Simulation summary

Task: estimate the r2SCAN+U shifted to the HSE06 gap result for CaCdCoF$_6$ in P$\bar{3}$1c.
Answer: refractive index in the long-wavelength limit 1.51, ion-clamped dielectric constant 2.29, n(589 nm) 1.52, birefringence in the long-wavelength limit 0.033, Δn at 589 nm 0.034 and Abbe's number 66

Q: What does r2SCAN shifted to the HSE06 gap give for BaPaPO$_2$ in P4mm?
A: The refractive index in the long-wavelength limit is 2.59, the ion-clamped dielectric constant is 6.71, the n(589 nm) is 2.93, the birefringence in the long-wavelength limit is 0.511, the Δn at 589 nm is 0.774 and the direct optical absorption onset E$_{onset}$ at 1 μm⁻¹ is 2.42 eV.